We ran DFT-r2SCAN on a suspended (111)-oriented film, 3.02 nm in thickness, of ScAl intermetallic (space group Pm-3m) (31-atomic-layer slab, Al termination on both surfaces, 300 K, current ∥ [10-1], atomic-sphere projection) and found that its share of the ballistic conductance carried by surface states (over 75% of their weight within 5 Å of the surface) is 12 %.